First-principles data

We ran B3LYP-D4/C-PCM on the intermediate of the aqueous GeH$_2$(OH)-SGeH$_3$ + OH⁻ reaction (Ge–S cleavage, GeS$_2$ cluster model) (3 further explicit waters, etchant at 1 mol/L, associative path; at this point: adduct) and found that its Ge–S(leaving group) distance is 2.616 Å.
When the second transition state in the aqueous cleavage of the Ge-S bond of Ge(OH)3-SGeH3 (a cluster model of sulfur-passivated germanium) by acid hydrolysis with H3O⁺ (3 further explicit waters, etchant at 1 mol/L, associative path; at this point: Ge-S breaks and H transfer) is calculated with B3LYP-D4/C-PCM, the Ge–S(leaving group) distance is 2.717 Å and the imaginary frequency magnitude is 547 1/cm.